First-principles data

C6H20CuNiO16 (P-1, no. 2); r2SCAN+U+rVV10; elastic tensor component C45: -0.5 GPa; elastic tensor component C46: -1.6 GPa; elastic tensor component C56: -1.6 GPa
Fr2Na3Br5 (C2/m, no. 12); r2SCAN+rVV10; electron effective mass along b: 0.33 m0; conduction-band effective mass normal to that direction: 0.34 m0